First-principles data

## gallium (Cmce), -1.2% biaxial strain in the (001) plane
MS2 results
density of states N(E) averaged over approximately EF ± 0.2 eV: 0.196 states/eV per atom

## Ti2GeO6 (C2)
HSE06 results
calculated lowest direct bandgap: 5.537 eV

## Cs2Pb2Cl3Br3 (P-4m2), +3% biaxial strain in the (001) plane
GGA-PBE results
hole effective mass mh* harmonically averaged over directions: 0.221 m0
mean in-plane stress σ∥ (positive = tensile): 1.265 GPa

## CdZn3S3Se (P3m1), +4.5% biaxial strain in the (0001) plane, other dimensions held
GGA-PBEsol results
average distance from each atom to its closest neighbor: 2.419 Å
shortest bond length from S to its first coordination sphere: 2.352 Å
longest S–neighbour distance in the first coordination sphere: 2.567 Å

## TiNbCN (P-6m2)
PET-MAD-S 1.6 (machine-learned potential) results
remark: without LO-TO splitting
maximum zone-center phonon frequency (no LO-TO splitting): 635 1/cm

## Zr6NbGeO16 (C2)
GGA-PBE results
formation energy: -3.07 eV atom⁻¹

## LiNa2CuTe2 (P-6m2), on the lattice of LiNa2CuSe2
LDA results
calculated electronic band gap: 1.38 eV

## LaNi2Ge2 (I4/mmm), at 8 GPa
r²SCAN results
density of states N(E) averaged over approximately EF ± 0.2 eV: 0.686 states/eV per atom

## K4Cl3Br (R-3m), +3% biaxial strain in the (0001) plane, other dimensions held
RPBE+D3 results
hole effective mass mh* harmonically averaged over directions: 2.598 m0

## potassium hexafluoroarsenate (R-3)
GGA-PBE results
calculated lowest direct bandgap: 5.081 eV

## SrZrSi2 (Amm2)
PET-OMat-S (machine-learned potential) results
volume per atom: 23.0 Å³ per atom

## NbP (I41md), +1.5% biaxial strain in the (001) plane
PET-OMat-S (machine-learned potential) results
volume per atom: 16.4 Å³ per atom

## Rb2La2Sb2O (Imm2)
MACE-MPA-0 (machine-learned potential) results
formation energy: -1.25 eV atom⁻¹

## Pb2HfZrO6 (P4/mmm), on the lattice of Pb2HfTiO6
r2SCAN+rVV10 results
electron effective mass m*: 0.27 m0

## V2CrO3F6 (Cc)
PBE+U results
volume per atom: 13.3 Å³ per atom

## TiTaMo4 (P2/m)
LDA results
volume per atom: 15.4 Å³ per atom

## BiScN2 (C2/m)
GGA-PBEsol results
calculated lowest direct bandgap: 0.805 eV

## YFe3 (R-3m), +1% biaxial strain in the (0001) plane
GGA-PBEsol results
volume per atom: 14.4 Å³ per atom

## Cd4SSe2Te (Pmm2), -2% uniaxial strain along [010]
GGA-PBEsol results
strain energy: 1.791 meV per atom
uniaxial normal stress (compression negative): -0.907 GPa

## alpha-quartz germanium oxide (P3_221)
r²SCAN results
remark: doubtful
hole effective mass mh* harmonically averaged over directions: 4.227 m0

## Ga3AlN4 (P-4m2)
LDA results
remark: without LO-TO splitting
maximum zone-center phonon frequency (no LO-TO splitting): 769 1/cm

## BaCd2P2 (P-3m1)
GGA-PBE results
Hill shear modulus: 32.17 GPa
VRH-averaged elastic modulus E: 79.81 GPa
stiffness matrix element C11: 99.58 GPa
stiffness matrix element C12: 27.83 GPa
stiffness matrix element C13: 29.16 GPa

## Pt2Pd3Ge2V3 (P3m1)
optB86b-vdW results
net spin moment: 0.11 μ_B/atom

## Ga4Al4P7Sb (Pm)
PET-MAD-S 1.6 (machine-learned potential) results
lowest optical phonon frequency at Γ (imaginary shown as negative): 52.70 1/cm